First-principles data

DFT-PBEsol run on trigonal Mg2CdZnO4 (space group P3m1), Cl_O defect (next to 1 Mg and 3 Zn), 25% Cl doping (remark: doubtful) finished: cell spin magnetic moment = 0.281 μB, maximum site-projected spin moment = 0.069 μB
DFT-PBEsol run on monoclinic LaYTa2O8 (space group C2), V_Ta^0 defect (site 1 of 2), 24 atoms/cell finished: cell spin magnetic moment = 1 μB, maximum site-projected spin moment = 0.265 μB
PBE+U+D3(BJ) run on trigonal CdZn5O6 (space group P3m1), Cu_Zn defect (site 1 of 5), site fraction 1/15 finished: cell spin magnetic moment = 1.001 μB, maximum site-projected spin moment = 0.759 μB
PBE+D3(BJ) run on tetragonal Na2CaOF2 (space group P4/mmm), K_Ca defect, biaxially strained by +1% in the ordered crystal's own (001) plane, 1 out of 4 (remark: doubtful) finished: cell spin magnetic moment = 1 μB